Computed values

crystal, symmetry, method, min. Rb–1NN distance [Å], longest Rb bond length in the first coordination shell [Å]
Rb2NaInI4, P2/m, r²SCAN, 3.605, 3.735